Simulation summary

1. BaO6Cl2 in Fdd2: r²SCAN atomic volume 17 A^3/atom
2. CoAg2Al2 in Fmmm: DFT-LDA magnetization M 0.3 Bohr magnetons per atom
3. In5As2Sb3(110) slab in C2/m, 7.8 Å thick: TM (remark: doubtful: it includes the strain energy of another functional's geometry) surface energy γ 0.4 J m⁻²
4. InGaSTe in P-3m1, sheet, 3 layers: r2SCAN+D3(BJ) (remark: doubtful) E_vac − E_VBM 5.2 eV
5. CaAlSiH in P3m1, (11-20) surface, 4.1 Å film: HSE12 computed minimum vertical band gap 1.765 eV
6. YNb17C9 in R3m: r²SCAN a-axis length 9.460 Å, cell parameter along the c axis 15.04 Å
7. Ag2Al(001) slab in C2/c, 4.6 Å thick: GGA-PBEsol surface energy γ 1.0 J m⁻²
8. Ta2Ge in I4/mcm: DFT-LDA density of states within about 0.4 eV of the Fermi energy 0.616 states/eV per atom
9. Hf4InC2As(11-20) slab in P-6m2, 8.3 Å thick: PET-MAD-S 1.6 (machine-learned potential) surface energy γ 2.3 J m⁻²
10. MgHgTe2 in I-42d: r2SCAN+D3(BJ) computed minimum vertical band gap 1.303 eV
11. Ta3Mo8(110) slab in C2/m, 8.3 Å thick: r²SCAN surface energy γ 3.3 J m⁻²
12. MnFe5CoGe in Pm: r²SCAN E_form -0.1 eV atom⁻¹